First-principles data

| Crystal | Symmetry | Case | Functional | Remark | Result |
|---|---|---|---|---|---|
| SnSr2O2Se2 | C2/m | at 600 kelvin | r2SCAN meta-GGA | - | lattice thermal conductivity along the a axis 1.9 W/(m·K); lattice thermal conductivity along [010] 2.1 W/(m·K); κL along c 1.4 W/(m·K) |
| HfCuYS4 | Imma | at 300 kelvin | r2SCAN meta-GGA | - | lattice thermal conductivity along the a axis 3.0 W/(m·K); lattice thermal conductivity along [010] 2.1 W/(m·K); κL along c 2.2 W/(m·K) |
| ScZn2BiO6 | R3 | at 300 kelvin | r2SCAN meta-GGA | - | lattice thermal conductivity along the a axis 3.4 W/(m·K); lattice thermal conductivity along [010] 3.4 W/(m·K); κL along c 3.6 W/(m·K) |
| MgLa6Ge2S14 | P3 | at 300 kelvin | r2SCAN meta-GGA | - | κ_lat 2.1 W/(m·K); phonon thermal conductivity of the isotopically pure crystal 2.1 W/(m·K); κL at 100 nm grain size 1.3 W/(m·K); phonon thermal diffusivity Dph 1.3 mm²/s; volumetric specific heat at constant volume 1.60 MJ/(m³ K); anharmonic phonon linewidth as a percentage of phonon frequency (weighted by heat capacity) 1.9 |
| Ba5CrN5 | C2/m | at 300 K | r2SCAN+rVV10 | - | κ_lat 2.7 W/(m·K); phonon thermal conductivity of the isotopically pure crystal 2.7 W/(m·K); κL at 100 nm grain size 1.7 W/(m·K); phonon thermal diffusivity Dph 1.9 mm²/s; volumetric specific heat at constant volume 1.43 MJ/(m³ K); anharmonic phonon linewidth as a percentage of phonon frequency (weighted by heat capacity) 2.7 |
| PdSiSeS2 | C2/m | at 600 kelvin | r2SCAN+rVV10 | - | κ_lat 5.9 W/(m·K); phonon thermal conductivity of the isotopically pure crystal 6.0 W/(m·K); κL at 100 nm grain size 4.4 W/(m·K); phonon thermal diffusivity Dph 3.2 mm²/s; volumetric specific heat at constant volume 1.83 MJ/(m³ K); anharmonic phonon linewidth as a percentage of phonon frequency (weighted by heat capacity) 1.8 |
| Ca2P2S6 | P21/c | at 300 K | r2SCAN meta-GGA | - | κ_lat 1.3 W/(m·K); phonon thermal conductivity of the isotopically pure crystal 1.3 W/(m·K); κL at 100 nm grain size 1.1 W/(m·K); phonon thermal diffusivity Dph 0.81 mm²/s; volumetric specific heat at constant volume 1.60 MJ/(m³ K); anharmonic phonon linewidth as a percentage of phonon frequency (weighted by heat capacity) 2.7 |
| ordered In0.5Ga0.5AlO3 | C2/c | at 300 kelvin | r2SCAN meta-GGA | - | κ_lat 6.2 W/(m·K); phonon thermal conductivity of the isotopically pure crystal 6.2 W/(m·K); κL at 100 nm grain size 4.0 W/(m·K); phonon thermal diffusivity Dph 2.5 mm²/s; volumetric specific heat at constant volume 2.51 MJ/(m³ K); anharmonic phonon linewidth as a percentage of phonon frequency (weighted by heat capacity) 2.4 |
| antimony sulfobromide | Pnma | at 300 kelvin | r2SCAN+rVV10 | - | lattice thermal conductivity along the a axis 0.53 W/(m·K); lattice thermal conductivity along [010] 2.8 W/(m·K); κL along c 0.65 W/(m·K) |
| NiCrO(PO4) | C2/c | at 600 K | r2SCAN+U | - | lattice thermal conductivity along the a axis 7.1 W/(m·K); lattice thermal conductivity along [010] 6.9 W/(m·K); κL along c 5.3 W/(m·K) |
| mercury chromium sulfide | Fd-3m | at 300 kelvin | r2SCAN meta-GGA | - | κ_lat 5.8 W/(m·K); phonon thermal conductivity of the isotopically pure crystal 5.9 W/(m·K); κL at 100 nm grain size 3.8 W/(m·K); phonon thermal diffusivity Dph 3.1 mm²/s; volumetric specific heat at constant volume 1.89 MJ/(m³ K); anharmonic phonon linewidth as a percentage of phonon frequency (weighted by heat capacity) 1.0 |
| MnLa2BaS5 | I4/mcm | at 300 kelvin | r2SCAN meta-GGA | - | κ_lat 1.3 W/(m·K); phonon thermal conductivity of the isotopically pure crystal 1.3 W/(m·K); κL at 100 nm grain size 1.1 W/(m·K); phonon thermal diffusivity Dph 0.83 mm²/s; volumetric specific heat at constant volume 1.57 MJ/(m³ K); anharmonic phonon linewidth as a percentage of phonon frequency (weighted by heat capacity) 3.5 |
| CrSbTe | P213 | at 300 kelvin | r2SCAN meta-GGA | - | κ_lat 14 W/(m·K); phonon thermal conductivity of the isotopically pure crystal 15 W/(m·K); κL at 100 nm grain size 6.4 W/(m·K); phonon thermal diffusivity Dph 8.9 mm²/s; volumetric specific heat at constant volume 1.60 MJ/(m³ K); anharmonic phonon linewidth as a percentage of phonon frequency (weighted by heat capacity) 0.47 |
| ordered Mg0.25Zn0.75CO3 | R-3 | at 300 kelvin | r2SCAN meta-GGA | - | κ_lat 4.8 W/(m·K); phonon thermal conductivity of the isotopically pure crystal 4.9 W/(m·K); κL at 100 nm grain size 3.7 W/(m·K); phonon thermal diffusivity Dph 1.8 mm²/s; volumetric specific heat at constant volume 2.74 MJ/(m³ K); anharmonic phonon linewidth as a percentage of phonon frequency (weighted by heat capacity) 2.0 |
| V2B3 | Cmcm | at 600 K | r2SCAN meta-GGA | metallic, and in good metals electrons carry most of the heat; by r2SCAN, their part is 56 W/(m K) at 300 K; the lattice part leaves out scattering by electrons, so may be too high | κ_lat 39 W/(m·K); phonon thermal conductivity of the isotopically pure crystal 40 W/(m·K); κL at 100 nm grain size 19 W/(m·K); phonon thermal diffusivity Dph 8.9 mm²/s; volumetric specific heat at constant volume 4.37 MJ/(m³ K); anharmonic phonon linewidth as a percentage of phonon frequency (weighted by heat capacity) 1.0 |
| La2MoO6 | I41/acd | at 600 K | r2SCAN meta-GGA | - | κ_lat 1.9 W/(m·K); phonon thermal conductivity of the isotopically pure crystal 1.9 W/(m·K); κL at 100 nm grain size 1.8 W/(m·K); phonon thermal diffusivity Dph 0.74 mm²/s; volumetric specific heat at constant volume 2.57 MJ/(m³ K); anharmonic phonon linewidth as a percentage of phonon frequency (weighted by heat capacity) 6.4 |
| MoCrSr4O8 | C2/m | at 300 kelvin | r2SCAN+U | - | κ_lat 5.5 W/(m·K); phonon thermal conductivity of the isotopically pure crystal 5.6 W/(m·K); κL at 100 nm grain size 3.9 W/(m·K); phonon thermal diffusivity Dph 2.2 mm²/s; volumetric specific heat at constant volume 2.48 MJ/(m³ K); anharmonic phonon linewidth as a percentage of phonon frequency (weighted by heat capacity) 2.4 |
| B8O | Pm | at 600 kelvin | r2SCAN meta-GGA | - | lattice thermal conductivity along the a axis 40 W/(m·K); lattice thermal conductivity along [010] 36 W/(m·K); κL along c 37 W/(m·K) |
| Ca3AlN3 | Cmce | at 300 K | r2SCAN meta-GGA | - | lattice thermal conductivity along the a axis 3.5 W/(m·K); lattice thermal conductivity along [010] 5.3 W/(m·K); κL along c 4.5 W/(m·K) |
| Ga2ZnGeN4 | I-42m | at 300 kelvin | r2SCAN meta-GGA | - | lattice thermal conductivity along the a axis 85 W/(m·K); lattice thermal conductivity along [010] 85 W/(m·K); κL along c 89 W/(m·K) |
| Ba4SnSb4 | P42/nmc | at 300 K | r2SCAN+rVV10 | - | κ_lat 1.1 W/(m·K); phonon thermal conductivity of the isotopically pure crystal 1.2 W/(m·K); κL at 100 nm grain size 0.83 W/(m·K); phonon thermal diffusivity Dph 1.2 mm²/s; volumetric specific heat at constant volume 0.99 MJ/(m³ K); anharmonic phonon linewidth as a percentage of phonon frequency (weighted by heat capacity) 2.2 |
| PtMnGeO6 | P-31c | at 600 kelvin | r2SCAN+U | - | κ_lat 6.5 W/(m·K); phonon thermal conductivity of the isotopically pure crystal 6.5 W/(m·K); κL at 100 nm grain size 5.2 W/(m·K); phonon thermal diffusivity Dph 1.7 mm²/s; volumetric specific heat at constant volume 3.89 MJ/(m³ K); anharmonic phonon linewidth as a percentage of phonon frequency (weighted by heat capacity) 2.4 |
| SrP | P-62m | at 300 kelvin | r2SCAN+rVV10 | - | lattice thermal conductivity along the a axis 5.6 W/(m·K); lattice thermal conductivity along [010] 5.6 W/(m·K); κL along c 6.0 W/(m·K) |
| SnCaS3 | R-3 | at 300 kelvin | r2SCAN meta-GGA | - | κ_lat 3.8 W/(m·K); phonon thermal conductivity of the isotopically pure crystal 3.8 W/(m·K); κL at 100 nm grain size 2.4 W/(m·K); phonon thermal diffusivity Dph 2.4 mm²/s; volumetric specific heat at constant volume 1.58 MJ/(m³ K); anharmonic phonon linewidth as a percentage of phonon frequency (weighted by heat capacity) 2.3 |